Computed values

At the optB88-vdW//r2SCAN+rVV10 level, the reaction O-H* + HfCp(NMe2)3 → O-Hf(C5H5)(NMe2)2* + HNMe2 (HfCp(NMe2)3 = (cyclopentadienyl)tris(dimethylamido)hafnium) at a full inhibitor layer of bis(dimethylamino)dimethylsilane (bound by SiMe2(NMe2)2 + H* → SiC4H12N* + C2H7N; 1.7 per nm²), less one molecule per cell, on non-crystalline HfO₂ with 6.7 surface OH groups per square nanometer (supercell area of 1.19 nm²) (remark: not checked against measurements; from a constrained structure, not a true saddle; one patch of a glass that a learned potential made) shows a transition-state level, with the zero of energy at the separated reactants of -1.14 eV, a reaction barrier from the adsorbed state of 0.58 eV and an ETS(inhibited) − ETS(uninhibited), each at its best site of 0.59 eV.
According to ωB97M-V//r2SCAN+rVV10, the reaction O-[C3H9Si]* + ZrCl4 → O-ZrCl3* + [C3H9Si]Cl at a full inhibitor layer of (dimethylamino)trimethylsilane (bound by SiMe3(NMe2) + H* → SiC3H9* + C2H7N; 2.8 per nm²) on amorphous SiO2 with 4.1 OH per nm² (1.45 nm² cell) (remark: not checked against measurements; one patch of a glass that a learned potential made; the slab has a lower form) has a transition-state level, with the zero of energy at the separated reactants of 0.91 eV, a reaction barrier from the adsorbed state of 1.56 eV, an E(adsorbed products) − E(separated reactants) of -0.56 eV and a reaction energy including product desorption, relative to the separated reactants of -0.10 eV.
At the rev-vdW-DF2//r2SCAN+rVV10 level, the reaction HfCp(NMe2)3 → Hf(NMe2)3* + C5H5* (HfCp(NMe2)3 = (cyclopentadienyl)tris(dimethylamido)hafnium) on bare W(110) (1.13 nm² cell) (remark: r2SCAN+rVV10 missed its lab check on barriers; a higher saddle may lie on the way; crowded by its periodic images; the saddle may be that of another motion) shows a transition-state level, with the zero of energy at the separated reactants of -2.24 eV.
At the r2SCAN+rVV10 level, the reaction [C5H7O2]* + Mo(PhEt)2 → [C5H7O2]Mo(PhEt)* + PhEt (Mo(PhEt)2 = bis(ethylbenzene)molybdenum) at a full inhibitor layer of acetylacetone (enol) (bound by Hacac + NH2* → C5H7O2* + NH3; 3.4 per nm²) on amorphous Si3N4 with 4.3 NH2 and 4.3 NH per nm² (1.16 nm² cell) (remark: not checked against measurements; from a constrained structure, not a true saddle; its edge-sharing tetrahedra may be unusually reactive; one patch of a glass that a learned potential made; the products lie above the transition state; the slab has a lower form) shows a transition-state level, with the zero of energy at the separated reactants of 0.99 eV.
According to rev-vdW-DF2//r2SCAN+rVV10, the reaction HfCl4 → HfCl3* + Cl* at a full inhibitor layer of isopropanol (bound by iPrOH → C3H7O* + ½ H2; 3.8 per nm²) on bare (0001) face of ruthenium (supercell area of 1.57 nm²) (remark: not checked against measurements; the inhibitors move aside, over an unknown barrier; the top may be a constrained point on the way into the layer) has a transition-state level, with the zero of energy at the separated reactants of 0.05 eV and an ETS(inhibited) − ETS(uninhibited), each at its best site of 2.38 eV.
At the r2SCAN+rVV10 level, the reaction Mo(NtBu)2(NMe2)2 → Mo(NtBu)2(NMe2)* + NMe2* (Mo(NtBu)2(NMe2)2 = bis(tert-butylimido)bis(dimethylamido)molybdenum) at a full inhibitor layer of pyridine (bound by pyridine → C5H4N* + ½ H2; 4.6 per nm²) on bare (110) face of molybdenum (supercell area of 1.54 nm²) (remark: not checked against measurements; from a constrained structure, not a true saddle) shows a transition-state level, with the zero of energy at the separated reactants of 3.82 eV, a reaction barrier from the adsorbed state of 4.61 eV and an ETS(inhibited) − ETS(uninhibited), each at its best site of 8.48 eV.
According to optB88-vdW//r2SCAN+rVV10, the reaction Ru(tmm)(CO)3 → Ru(tmm)(CO)2* + CO* (Ru(tmm)(CO)3 = tricarbonyl(trimethylenemethane)ruthenium) at a full inhibitor layer of methanethiol (bound by MeSH → CH3S* + ½ H2; 6.1 per nm²), less one molecule per cell, on bare (111) face of copper (supercell area of 1.48 nm²) (remark: not checked against measurements; a spectator ligand has slipped on or left its metal; an unconfirmed saddle; the inhibitors move aside, over an unknown barrier; the top may be a constrained point on the way into the layer) has a transition-state level, with the zero of energy at the separated reactants of 1.23 eV, a reaction barrier from the adsorbed state of 2.16 eV and an ETS(inhibited) − ETS(uninhibited), each at its best site of 1.27 eV.
According to r2SCAN+rVV10, the reaction O-H* + Hf(NMe2)4 → O-Hf(NMe2)3* + HNMe2 (Hf(NMe2)4 = tetrakis(dimethylamido)hafnium) at a full inhibitor layer of aniline (bound by aniline + OH* → C6H6N* + H2O; 2.7 per nm²), less one molecule per cell, on non-crystalline TiO₂ with 4.1 surface OH groups per square nanometer (supercell area of 1.46 nm²) (remark: not checked against measurements; from a constrained structure, not a true saddle; one patch of a glass that a learned potential made) has a transition-state level, with the zero of energy at the separated reactants of -1.48 eV, a reaction barrier from the adsorbed state of 0.80 eV and an ETS(inhibited) − ETS(uninhibited), each at its best site of 0.71 eV.
According to r2SCAN on r2SCAN+rVV10 geometries, the reaction Al-O + H2S → Al-SH + H-O of one molecule with one Al-O bond in vitreous Al₂O₃ (single reaction site chosen for low ETS and low E_product, 1.88 Å bond, first shell of attacked Al: 5 O, of leaving O: 3 Al, θ at O = 94° and 131° relative to the bond) (remark: barely checked against measurements; a learned potential made the glass; other bonds change too; probably about 0.2 eV too low, to judge by coupled cluster on molecules; the search is unsure in glasses with a metal; the attacked bond doesn't fully break; a higher saddle may lie on the way) has a TS energy (relative to the isolated molecule and bare glass) of 1.21 eV and an activation energy relative to the molecule's lowest-energy state next to the bond of 0.31 eV.
At the r2SCAN on r2SCAN+rVV10 geometries level, the reaction Si-N + H2S → Si-SH + H-N of one molecule with one Si-N bond in hydrogenated amorphous silicon carbonitride (SiCN:H) with 39% H (modelled as Si36N22C28H54) (at one 1.79 Å bond picked for a low product, with the attacked Si bonded to 4 N, and the leaving N to 3 Si at angles of 112° and 127° to the bond) (remark: barely checked against measurements; the glass is a bond-switching model; probably about 0.2 eV too low, to judge by coupled cluster on molecules) shows a TS energy (relative to the isolated molecule and bare glass) of 4.34 eV and an activation energy relative to the molecule's lowest-energy state next to the bond of 4.46 eV.
At the rev-vdW-DF2//r2SCAN+rVV10 level, the reaction [C5H14NSi]* + CoCp2 → C5H5* + [C5H14NSi]Co(C5H5)* (CoCp2 = bis(cyclopentadienyl)cobalt) at a full inhibitor layer of (dimethylamino)trimethylsilane (bound by SiMe3(NMe2) → SiC5H14N* + ½ H2; 2.0 per nm²) on bare (0001) face of cobalt (supercell area of 1.47 nm²) (remark: not checked against measurements; from a constrained structure, not a true saddle) shows a transition-state level, with the zero of energy at the separated reactants of 2.06 eV.
According to HSE06-D3(BJ)//r2SCAN+rVV10, the reaction O-H* + HfCl4 → O-HfCl3* + HCl at a full inhibitor layer of butanethiol (bound by BuSH + OH* → C4H9S* + H2O; 3.1 per nm²) on non-crystalline Ta₂O₅ with 4.7 surface OH groups per square nanometer (supercell area of 1.27 nm²) (remark: not checked against measurements; an unconfirmed saddle; one patch of a glass that a learned potential made; the slab has a lower form) has a transition-state level, with the zero of energy at the separated reactants of -0.75 eV, a reaction barrier from the adsorbed state of 0.92 eV and an ETS(inhibited) − ETS(uninhibited), each at its best site of 0.81 eV.
According to r2SCAN+rVV10, the reaction [C2H5O]* + Ru(PhEt)(Et-chd) → [C2H5O]Ru(PhEt)* + Et-chd (Ru(PhEt)(Et-chd) = (1-ethyl-1,4-cyclohexadiene)(ethylbenzene)ruthenium) at a full inhibitor layer of ethanol (bound by EtOH → C2H5O* + ½ H2; 6.7 per nm²) on pristine (100) surface of TiN (supercell area of 1.78 nm²) (remark: not checked against measurements; from a constrained structure, not a true saddle) has a transition-state level, with the zero of energy at the separated reactants of 5.26 eV.